Crystal, Symmetry, System, Method, Result
Ge1 La3 S2(001), "Immm, #71", film 12.5 angstroms in thickness, r2SCAN+SOC, calculated bandgap 0.00 eV
Al3 Au8 La3, "P-1, #2", "neutral V_Au (site 4 of 4), 28-site supercell", SOGGA, density of states within about 0.4 eV of the Fermi energy 0.550 states/eV per atom
Rh1 Si3 Y2, "P6_3/mmc, #194", "Ta_Y (next to 12 Si), on 1 of 8 sublattice sites", OFR2, density of states within about 0.4 eV of the Fermi energy 0.308 states/eV per atom
Ni7 Sc1, "P-6m2, #187", "Fe_Ni (site 3 of 3), on 1 of 21 sublattice sites", PBEsol, cell length a 5.051 Å; lattice constant c 4.103 Å; mean dopant-site bond length (CN = 12) 2.525 Å; relative change in mean atomic volume 0.472 %